## heavily lead-doped β-Ga2O3 (C2/m) with dopants occupying 4.17% of the gallium sites (1.6×10²¹ atoms/cm³), charge-neutral periodic doping, site bonded to 6 oxygen atoms, cell fixed to the undoped r2SCAN lattice, dopant site symmetry m, no spin-orbit interaction
r²SCAN results
remark: not checked against measurements; another form is close in energy, and other methods may prefer it; its carriers are neither clearly free nor bound
computed mean energy of the minority-spin Pb s level in the gap (above the valence band edge): 2.89 eV
computed bottom of the minority-spin Pb s level in the gap (above the valence band edge): 2.51 eV
computed top of the minority-spin Pb s level in the gap (above the valence band edge): 3.01 eV
filling of the minority-spin Pb s level in the gap: 2 %
share on Pb of the minority-spin Pb s level in the gap: 37 %